* SrYAgSeTe2 (space group Cmcm): DFT-r2SCAN directional harmonic mean hole mass ⟨1/mh*⟩⁻¹ 0.383 mₑ, maximum zone-centre vibrational frequency of the computational cell 172.2 cm^-1